Calculated properties

With r2SCAN, we obtain for Si solute at the bcc Mo Σ13 (510)[001] STGB (interstitial, 1.32 solute atoms/nm²) a nearest-neighbor Si-Mo distance (shortest) of 2.48 angstrom, a Bader charge qB of the Si impurity of -0.73 e and an extra boundary-normal displacement of the grains compared with the clean boundary (positive = expansion) of 0.15 angstrom.